{"formula": "GaAl₃P₂N₂", "sg": "No. 139", "xc": "HSE", "remark": "doubtful: the cell and its end members may not have kept one structure", "excess enthalpy over a mechanical mixture of P4/mmm Ga₂PN and P4/mmm Al₂PN [meV/atom]": -4.803}